| formula | symmetry | system | theory | remark | result |
|---|---|---|---|---|---|
| Fe4Co(10-10) surface | P-3m1, no. 164 | 6.3 Å slab | r2SCAN | doubtful | surface energy -0.11 J/m^2 |
| Zr3ZnO(110) surface | Cmcm, no. 63 | 9.7 Å slab | r2SCAN | - | mean nearest-neighbour (NN) spacing 2.332 Å; extent of the slab's atomic coordinates along the surface normal 8.392 Å; minimum interatomic distance 2.131 Å |
| Zr2N2O(100) surface | I4/mmm, no. 139 | 10.0 Å slab | HISS | - | ionisation energy 5.64 eV |
| ordered Mg2In2.5Ga0.5 | - | slab model of the (001) surface, about 14 Å thick, orientation given in the ordered crystal's axes, with lead in place of the outermost indium | BEEF-vdW | - | work function 3.96 eV |